DFT results

Sn5Ge6C in Cm, neutral C self-interstitial (C_{i}), pure-element reservoirs, 36-atom supercell; r2SCAN meta-GGA; ΔEf: 1.21 eV
(11-20)-oriented CoPd surface in P-6m2, 6.6-Å-thick slab; HSE06 hybrid DFT (remark: doubtful: it includes the strain energy of another functional's geometry); surface energy γ: 1.37 J/m2
τ-MnAl in P4/mmm; HSE06 hybrid DFT (remark: doubtful); V/N: 15.2 Å^3/atom
(11-20)-oriented CdGaSbTe surface in R3m, 6.6-Å-thick slab; HSE06 hybrid DFT; surface energy γ: 0.37 J/m2
Mg2Cd2S3Te in Cmmm, neutral S vacancy (next to 2 Cd and 4 Mg), 32-atom cell, from the pure elements; r2SCAN-L (remark: doubtful: it includes the strain energy of another functional's geometry); ΔEf: 3.22 eV
BaSr2Ca3 in P4/mmm; mBEEF; average DOS within approximately ±0.2 eV of the Fermi level: 1.379 states/eV per atom
Ba2CaFeO6 in Fm-3m; MACE-MPA-0 (machine-learned potential); B0: 94 GPa
Y4As2PSb in Cmmm; BLYP (remark: doubtful: it includes the strain energy of another functional's geometry); formation energy referenced to the Cmmm phases of Y4As3Sb and Y4P3Sb: -7.270 meV atom⁻¹
(110)-oriented alpha-PbO2-type SnO2 surface, 11.0-Å-thick slab; HSE06 hybrid DFT; surface energy γ: 1.38 J/m2
MgRh2 in Fd-3m, In replacing Mg (InMg), 1 in every 8 substituted; r2SCAN meta-GGA; ΔE_sub: 0.34 eV
PdIn2 in I4/mcm, neutral interstitial N atom (N_{i}), indium-rich, 24 atoms/cell; PET-MAD-S 1.6 (machine-learned potential); ΔEf: 0.94 eV
(101)-oriented RbCaCl3 surface in P4/mbm, 8.7-Å-thick slab; r2SCAN meta-GGA; calculated band-gap energy: 5.46 eV
Cu3Ge in P63/mmc; r2SCAN meta-GGA; unit-cell parameter a: 5.237 Å; lattice constant c: 4.168 Å; vs experiment: a = 4.169, c = 7.499 Å (D0_18, phase stable above 636 C)
Cd5SSe2Te2 in Cm; PBEsol+D3 (remark: doubtful: it includes the strain energy of another functional's geometry); E_form: -0.45 eV per atom
BaAg3In, slab cut parallel to the (100) plane, thickness: approx. 8 Å; r2SCAN meta-GGA; average DOS within approximately ±0.2 eV of the Fermi level: 0.575 states/eV per atom
Au2Ag3 in I4/mmm, In replacing Ag (InAg) (next to 8 Ag and 4 Au), 1 in every 15 substituted; HSE06 hybrid DFT; average DOS within approximately ±0.4 eV of the Fermi level: 0.224 states/eV per atom